DFT results

According to r2SCAN ΔSCF on r2SCAN+rVV10 geometries, a C atom (in a molecule with no bond to the surface; bonded to 3 H and C; one of 2 alike) of intact adsorbed Hf(MeCp)2Me(OMe) on OH-terminated amorphous SiO2 (4.1 OH nm⁻²) (coverage = 0.69/nm2) (remark: not checked against measurements; one small patch, and a learned potential made the glass; the surface is metastable, as it has a lower form) has a core-level C 1s binding-energy shift (relative to C bonded to 3 H and C in gaseous Hf(MeCp)2Me(OMe)) of -0.11 eV, an initial-state part of the C 1s shift (relative to C bonded to 3 H and C in gaseous Hf(MeCp)2Me(OMe)) of 0.48 eV and a final-state (screening) part of the C 1s shift (relative to C bonded to 3 H and C in gaseous Hf(MeCp)2Me(OMe)) of -0.59 eV.
At the r2SCAN+rVV10//rev-vdW-DF2 level, the SiHCl3/Rh(111) adsorption system (remark: the same calculation in rev-vdW-DF2 missed its lab check on binding energies; some starts fell apart, so it may be short-lived; the slab's lower magnetic state isn't used) shows an adsorption Gibbs free energy ΔG_ads(T, p) at T = 200 °C and p = 10 Pa, harmonic approximation of 0.41 eV, an adsorption Gibbs free energy ΔG_ads(T, p) at T = 300 °C and p = 10 Pa, harmonic approximation of 0.64 eV and an adsorption Gibbs free energy ΔG_ads(T, p) at T = 400 °C and p = 10 Pa, harmonic approximation of 0.87 eV.
According to DFT (r2SCAN), an O atom (bonded to 4 In; 3.92 Å from the defect) at interstitial H (charge -1; as a hydroxyl; nearest metals In at 2.7 Å, In at 2.7 Å, In at 2.8 Å, In at 3.0 Å and In at 3.1 Å) in non-crystalline In2O3 (remark: not checked against measurements; a learned potential made the glass; it may ionize in a larger cell; metals trap two of the electrons, and in HSE06 such forms are almost never as stable as charge +1; without the cell's charged background, about 0.2 eV higher per unit of positive charge; with the core hole its sign may differ) has an O 1s binding energy shift without final-state effects, relative to the O average in the defect-free film of 0.25 eV and an O 1s binding energy shift without final-state effects, relative to the same atom in the absence of the defect of 0.18 eV.
According to PBEsol on HSE06 geometries, Sb on Si's site next to a vacancy of Si in diamond cubic Si (Fd-3m) (charge 0, spin 1/2, about Cs symmetry, nucleus: Si with 3 Si at 2.34 to 2.35 Å, with the most spin) (remark: the ground state is unsure; the isotropic part lacks core polarization) has a ²⁹Si Fermi contact term of -240 MHz and an anisotropic ²⁹Si hyperfine constant b (A∥ = a + 2b) of -41.3 MHz.
At the DFT-PBEsol level, migration of the O interstitial in AlN (path: the lowest for long-range travel within one plane, charge -2) (remark: not checked against measurements) shows a lowest principal value of the migration dipole tensor, P_saddle − ⟨P_ground⟩ with the ground state averaged over its orientations (positive when it dilates the lattice) of -1.4 eV, a ΔP2 (ΔP1 ≤ ΔP2 ≤ ΔP3), principal values of the saddle-point elastic dipole minus the orientation-averaged ground-state dipole, positive = expansive of 3.1 eV and a ΔP_max, largest principal elastic dipole of the transition state after subtracting the orientation-averaged ground-state dipole (positive for dilatation of the crystal) of 8.7 eV.
At the harmonic transition-state theory on RPBE//rev-vdW-DF2 level, the elementary reaction *Al(acac)I2 → *Al(acac)I + *I over Al/Rh-terminated RhAl(110) (acac: acetylacetonate) (remark: the barrier may be too low, as DFT didn't follow the whole path) shows a log10 of the probability of reaction per surface impingement from the gas at 300 °C of 0.0.
According to hybrid DFT (HSE06), free-standing 1T-ZrS2 monolayer with C at the S site (remark: the same atoms are lower as another defect; a lower bound, as the guest's own compounds aren't counted; not checked against measurements) has a zero-charge formation energy under zirconium-rich conditions, with carbon from graphite of 2.45 eV and a zero-charge formation energy under sulfur-rich conditions, with carbon from graphite of 5.10 eV.
At the ωB97M-V//PBE0-D3(BJ) level, the gas-phase reaction Ru(dmpd)2 → Ru(CH3C(CH2)CHC(CH2)CH2) + Hdmpd (Hdmpd: 2,4-dimethyl-1,3-pentadiene, dmpd: 2,4-dimethylpentadienyl) (remark: not checked against measurements) shows a ΔrH(298 K) of 398.5 kJ/mol.